| compound | symmetry | measured | functional | formation energy per atom [eV atom⁻¹] |
|---|---|---|---|---|
| K-Au-Ga compound KAu$_{8}$Ga$_{14}$ | P-3m1 | - | r2SCAN+rVV10 | -0.20 |
| Ba$_{3}$Sr$_{2}$Ge$_{2}$N$_{6}$ | C2/c | - | HSE06 | -0.62 |
| CuAgP$_{4}$ (copper silver phosphide) | P2$_{1}$/c | - | r2SCAN | -0.10 |
| VO$_{2}$ (vanadium oxide) | I4/m | VO2 (P21/c): formation enthalpy = -717.6 kJ/mol (298.15 K) | r2SCAN+U | -2.40 |
| Rh₃AlBi₂ | #189 | - | rev-vdW-DF2 | -0.12 |
| MoSi$_{2}$N$_{4}$ | P6$_{3}$/mmc | - | r2SCAN+rVV10 | -1.16 |
| Na4Al2TaNbO10 | Pm | - | r2SCAN | -2.79 |
| SmMg₃Bi | #129 | - | PBEsol | -0.34 |
| β-V$_{2}$O(PO$_{4}$) | I4$_{1}$/amd | - | r2SCAN | -2.54 |
| Rh$_{2}$Si (rhodium silicide) | P-62m | - | r2SCAN | -0.67 |
| BiCd$_{2}$SbI$_{4}$ | P2/m | - | r2SCAN+rVV10 | -0.51 |
| Sc$_{2}$BSe | P6$_{3}$/mmc | - | PBEsol | -0.94 |
| Rh2Si3Te3 | R-3 | - | HSEsol | -0.58 |
| Hf-Zr-Au compound HfZrAu$_{6}$ | Pmm2 | - | revTPSS | -0.51 |
| Na-Li-Sn compound NaLi$_{2}$Sn | Fm-3m | - | r2SCAN | -0.34 |
| Lu$_{2}$In$_{2}$Te$_{3}$Se | R-3m | - | r2SCAN | -1.14 |